{"formula": "Fe3Ni3B2", "sg": "P2_1", "xc": "DFT-r2SCAN", "electrons per atom (filled shells, Fe 3d)": 6.7, "band centre from the Fermi level (filled shells, Fe 3d) [eV]": -2.91, "electrons per atom (filled shells, Ni 3d)": 8.8, "band centre from the Fermi level (filled shells, Ni 3d) [eV]": -2.42, "electrons per atom (filled shells, B 2p)": 2.9, "band centre from the Fermi level (filled shells, B 2p) [eV]": -4.69}
{"formula": "C18H10N2O", "sg": "P-1", "xc": "r2SCAN+rVV10", "electrons per atom (filled shells, C 2p)": 2.7, "band centre from the valence band top (filled shells, C 2p) [eV]": -5.02, "electrons per atom (filled shells, H 1s)": 0.7, "band centre from the valence band top (filled shells, H 1s) [eV]": -5.93, "electrons per atom (filled shells, O 2p)": 3.8, "band centre from the valence band top (filled shells, O 2p) [eV]": -5.90}
{"formula": "Sc4Bi2PSe", "sg": "P2/m", "xc": "DFT-r2SCAN", "electrons per atom (filled shells, Sc 3d)": 1.8, "band centre from the Fermi level (filled shells, Sc 3d) [eV]": -2.66, "electrons per atom (filled shells, Bi 6s)": 1.7, "band centre from the Fermi level (filled shells, Bi 6s) [eV]": -11.18, "electrons per atom (filled shells, Bi 6p)": 3.9, "band centre from the Fermi level (filled shells, Bi 6p) [eV]": -2.61}
{"formula": "C13H5Cl4N2S", "sg": "P-1", "xc": "r2SCAN+rVV10", "electrons per atom (filled shells, S 3p)": 3.3, "band centre from the valence band top (filled shells, S 3p) [eV]": -4.84, "electrons per atom (filled shells, Cl 3p)": 5.0, "band centre from the valence band top (filled shells, Cl 3p) [eV]": -4.43}
{"formula": "BiZnCl5", "sg": "C2/c", "xc": "r2SCAN+rVV10", "electrons per atom (filled shells, Bi 6s)": 2.0, "band centre from the valence band top (filled shells, Bi 6s) [eV]": -9.11, "electrons per atom (filled shells, Bi 6p)": 1.8, "electrons per atom (filled shells, Zn 3d)": 10, "band centre from the valence band top (filled shells, Zn 3d) [eV]": -5.48, "electrons per atom (filled shells, Cl 3p)": 5.5}
{"formula": "Sc3Ni4Ge4", "sg": "Immm", "xc": "DFT-r2SCAN", "electrons per atom (filled shells, Sc 3d)": 1.9, "band centre from the Fermi level (filled shells, Sc 3d) [eV]": -2.24, "electrons per atom (filled shells, Ni 3d)": 8.9, "band centre from the Fermi level (filled shells, Ni 3d) [eV]": -2.11, "electrons per atom (filled shells, Ge 4s)": 1.4, "band centre from the Fermi level (filled shells, Ge 4s) [eV]": -9.28}
{"formula": "BiInAl2Se6", "sg": "C2/c", "xc": "r2SCAN+rVV10", "electrons per atom (filled shells, Al 3p)": 1.6, "electrons per atom (filled shells, Se 4p)": 4.6, "band centre from the valence band top (filled shells, Se 4p) [eV]": -2.47}
{"formula": "La3AgAu3", "sg": "Imm2", "xc": "DFT-r2SCAN", "electrons per atom (filled shells, Au 5d)": 9.5, "band centre from the Fermi level (filled shells, Au 5d) [eV]": -5.00}
{"formula": "Th2(BO4)(PO4)", "sg": "P2_1/c", "xc": "DFT-r2SCAN", "electrons per atom (filled shells, Th 6d)": 1.3, "band centre from the valence band top (filled shells, Th 6d) [eV]": -3.42, "electrons per atom (filled shells, Th 5f)": 0.6, "band centre from the valence band top (filled shells, Th 5f) [eV]": -2.13, "electrons per atom (filled shells, B 2p)": 0.9, "band centre from the valence band top (filled shells, B 2p) [eV]": -4.52}
{"formula": "cesium tetraperoxotungstate", "sg": "P2_1/c", "xc": "DFT-r2SCAN", "electrons per atom (filled shells, Cs 5p)": 6.0, "band centre from the valence band top (filled shells, Cs 5p) [eV]": -6.72, "electrons per atom (filled shells, W 5d)": 2.9, "band centre from the valence band top (filled shells, W 5d) [eV]": -4.46, "electrons per atom (filled shells, O 2p)": 4.4, "band centre from the valence band top (filled shells, O 2p) [eV]": -3.53}
{"formula": "CeCrOSe2", "sg": "C2/m", "xc": "DFT-r2SCAN", "electrons per atom (filled shells, O 2p)": 4.8, "band centre from the Fermi level (filled shells, O 2p) [eV]": -4.75, "electrons per atom (filled shells, Se 4p)": 4.6, "band centre from the Fermi level (filled shells, Se 4p) [eV]": -3.33}
{"formula": "Ba5In2Ge", "sg": "I4/mcm", "xc": "DFT-r2SCAN", "electrons per atom (filled shells, Ba 5p)": 6.0, "band centre from the Fermi level (filled shells, Ba 5p) [eV]": -14.29, "electrons per atom (filled shells, In 5s)": 1.5, "band centre from the Fermi level (filled shells, In 5s) [eV]": -5.07, "electrons per atom (filled shells, In 5p)": 3.1, "band centre from the Fermi level (filled shells, In 5p) [eV]": -1.04}
{"formula": "elpasolite K2NaLuF6", "xc": "DFT-r2SCAN", "electrons per atom (filled shells, F 2p)": 5.7, "band centre from the valence band top (filled shells, F 2p) [eV]": -2.11}
{"formula": "Ba4Bi3ScO12", "sg": "Im-3m", "xc": "DFT-r2SCAN", "electrons per atom (filled shells, Sc 3d)": 1.2, "band centre from the Fermi level (filled shells, Sc 3d) [eV]": -3.46, "electrons per atom (filled shells, O 2p)": 5.1, "band centre from the Fermi level (filled shells, O 2p) [eV]": -3.18}
{"formula": "Au8Sn", "sg": "Immm", "xc": "DFT-r2SCAN", "electrons per atom (filled shells, Au 5d)": 9.8, "band centre from the Fermi level (filled shells, Au 5d) [eV]": -4.46, "electrons per atom (filled shells, Sn 5s)": 1.7, "band centre from the Fermi level (filled shells, Sn 5s) [eV]": -7.52, "electrons per atom (filled shells, Sn 5p)": 2.9, "band centre from the Fermi level (filled shells, Sn 5p) [eV]": -4.38}
{"formula": "ZrTa2N4", "sg": "Cmcm", "xc": "DFT-r2SCAN", "electrons per atom (filled shells, Zr 4d)": 2.1, "band centre from the Fermi level (filled shells, Zr 4d) [eV]": -5.31, "electrons per atom (filled shells, Ta 5d)": 2.9, "band centre from the Fermi level (filled shells, Ta 5d) [eV]": -5.39, "electrons per atom (filled shells, N 2p)": 4.2, "band centre from the Fermi level (filled shells, N 2p) [eV]": -5.45}
{"formula": "Pd8Cu2Ge", "sg": "C2/m", "xc": "DFT-r2SCAN", "electrons per atom (filled shells, Ge 4p)": 2.5, "band centre from the Fermi level (filled shells, Ge 4p) [eV]": -4.39}
{"formula": "C17H12N6O3S2", "sg": "C2/c", "xc": "r2SCAN+rVV10", "electrons per atom (filled shells, C 2p)": 2.6, "band centre from the valence band top (filled shells, C 2p) [eV]": -5.26, "electrons per atom (filled shells, H 1s)": 0.7, "band centre from the valence band top (filled shells, H 1s) [eV]": -5.90, "electrons per atom (filled shells, O 2p)": 4.2, "band centre from the valence band top (filled shells, O 2p) [eV]": -5.34}
{"formula": "PtAuSb4", "sg": "P21/c", "xc": "DFT-r2SCAN", "electrons per atom (filled shells, Pt 5d)": 9.0, "band centre from the Fermi level (filled shells, Pt 5d) [eV]": -4.19, "electrons per atom (filled shells, Au 5d)": 9.5, "band centre from the Fermi level (filled shells, Au 5d) [eV]": -5.60, "electrons per atom (filled shells, Sb 5s)": 1.8, "band centre from the Fermi level (filled shells, Sb 5s) [eV]": -9.59}
{"formula": "MnNi4Al3", "sg": "R-3m", "xc": "DFT-r2SCAN", "electrons per atom (filled shells, Mn 3d)": 5.6, "band centre from the Fermi level (filled shells, Mn 3d) [eV]": -3.01, "electrons per atom (filled shells, Ni 3d)": 8.9, "band centre from the Fermi level (filled shells, Ni 3d) [eV]": -2.41, "electrons per atom (filled shells, Al 3p)": 2.5, "band centre from the Fermi level (filled shells, Al 3p) [eV]": -4.32}
{"formula": "Ca2Zn7In", "sg": "P-4m2", "xc": "DFT-r2SCAN", "electrons per atom (filled shells, Zn 3d)": 10, "band centre from the Fermi level (filled shells, Zn 3d) [eV]": -7.46, "electrons per atom (filled shells, In 5s)": 1.6, "band centre from the Fermi level (filled shells, In 5s) [eV]": -5.75, "electrons per atom (filled shells, In 5p)": 3.5, "band centre from the Fermi level (filled shells, In 5p) [eV]": -2.74}
{"formula": "LaCoPdAs2", "sg": "P4/nmm", "xc": "DFT-r2SCAN", "electrons per atom (filled shells, La 5d)": 2.2, "electrons per atom (filled shells, La 4f)": 0.2, "band centre from the Fermi level (filled shells, La 4f) [eV]": -2.00, "electrons per atom (filled shells, Co 3d)": 8.0, "band centre from the Fermi level (filled shells, Co 3d) [eV]": -1.76, "electrons per atom (filled shells, Pd 4d)": 9.3}
{"formula": "Y2PdAuGa4", "sg": "Amm2", "xc": "DFT-r2SCAN", "electrons per atom (filled shells, Ga 4s)": 1.1, "band centre from the Fermi level (filled shells, Ga 4s) [eV]": -6.92, "electrons per atom (filled shells, Ga 4p)": 2.3, "band centre from the Fermi level (filled shells, Ga 4p) [eV]": -3.21}
{"formula": "Sc3ZnAl", "sg": "Cmcm", "xc": "DFT-r2SCAN", "electrons per atom (filled shells, Sc 3d)": 2.0, "band centre from the Fermi level (filled shells, Sc 3d) [eV]": -1.31, "electrons per atom (filled shells, Zn 3d)": 9.9, "band centre from the Fermi level (filled shells, Zn 3d) [eV]": -7.20, "electrons per atom (filled shells, Al 3p)": 2.9, "band centre from the Fermi level (filled shells, Al 3p) [eV]": -2.09}